Computed values

Rb2GaAlSn4 [P21] was studied in HSE06, where its calculated band gap equals 0.89 eV. Within DD-r2SCANH with spin-orbit coupling, InGa2P3 [Cmc2_1] is found to have a calculated band gap of 2.18 eV. Within DD-RSH-CAM, Be7SiN6 [P-4m2] is found to have a calculated band gap of 5.45 eV. Within DD-RSH-CAM with spin-orbit coupling, Ga3AsS3 [R3m] is found to have a calculated band gap of 2.20 eV. Within HSE06, MgGa11Nb3O24 [Cm] is found to have a calculated band gap of 2.06 eV. Cs2YbCdF6 [Fm-3m] was studied in HSE06, where its calculated band gap equals 0.76 eV. AgMg4ScS6 [Fddd] was studied in r2SCAN, where its calculated band gap equals 2.13 eV. Within r2SCAN+rVV10, Na2S3 [Cmc21] is found to have a calculated band gap of 1.44 eV. Within G0W0 with spin-orbit coupling, In2SiSe [I-42d] is found to have a calculated band gap of 0.98 eV. As measured, BiI3 (R-3) has a band gap of 1.73 eV (hexagonal, 298 K). Within HSE06, rhombohedral bismuth iodide is found to have a calculated band gap of 3.08 eV. Within GW (G0W0 from r2SCAN), ordered MgTe0.5Se0.5 [P6_3/mmc] (start: r²SCAN) is found to have a calculated band gap of 2.29 eV. ScIr3B [P-6m2] was studied in r2SCAN, where its calculated band gap equals 0.00 eV. LiAlTiSe4 [P2/m] was studied in r2SCAN, where its calculated band gap equals 0.19 eV. Ti3Ge2O10 [Cmm2] was studied in HSE06, where its calculated band gap equals 3.20 eV. RbPrCdS3 [P63mc] was studied in DD-RSH-CAM (remark: 4f levels left out), where its calculated band gap equals 3.77 eV. Within HSE06, CaMgAl4C4 [P2/m] is found to have a calculated band gap of 2.03 eV. Within G0W0 with spin-orbit coupling, Cd4BeTe5 [I-4m2] is found to have a calculated band gap of 1.82 eV. NiSc4N3 [P4/mmm] was studied in r2SCAN, where its calculated band gap equals 0.00 eV. Ir3Ga3P4 [Im-3m] was studied in r2SCAN, where its calculated band gap equals 0.00 eV. FeHfTe [F-43m] was studied in HSE06, where its calculated band gap equals 1.83 eV. Within r2SCAN, NaTaVCo2Sb3 [P3m1] is found to have a calculated band gap of 0.30 eV. In the lab, Cs3Bi (Fm-3m) shows a band gap of 0.55 eV (β). caesium bismuthide (Cs3Bi) [Fm-3m] was studied in HSE06, where its calculated band gap equals 0.96 eV. Within HSEsol, PbGa4S4 [Pa-3] is found to have a calculated band gap of 2.35 eV. In the lab, AlSb (F-43m) shows a band gap of 1.62 eV (300 K). Within HSE06, wurtzite aluminum antimonide is found to have a calculated band gap of 1.59 eV. Within HSE06, tetragonal scheelite bismuth orthovanadate [I4_1/a] is found to have a calculated band gap of 3.29 eV. Within HSE06, InAsS4 [I-4] is found to have a calculated band gap of 2.93 eV. BSF [P63mc] was studied in HSE06+D3, where its calculated band gap equals 4.99 eV. Si3C2N6 [R-3c] was studied in HSE06, where its calculated band gap equals 2.98 eV. gallium monoxide (GaO) [Pnnm] was studied in DD-r2SCANH with spin-orbit coupling, where its calculated band gap equals 3.95 eV. Ba2TiNb2WO12 [P1] was studied in HSE06, where its calculated band gap equals 3.89 eV. RbTlMn3Te4 [Pbam] was studied in r2SCAN+rVV10, where its calculated band gap equals 1.48 eV. Within HSE06, Pb2Dy2O7 [Fd-3m] (remark: 4f levels left out) is found to have a calculated band gap of 2.29 eV.